Ca₄N₂HBr [#166] by SevenNet-l3i5 (machine-learned potential) => Hill shear modulus 34.25 GPa, E_Hill 85.01 GPa, elastic constant C11 115.2 GPa, elastic constant C12 36.30 GPa, elastic constant C13 27.46 GPa, elastic constant C33 86.24 GPa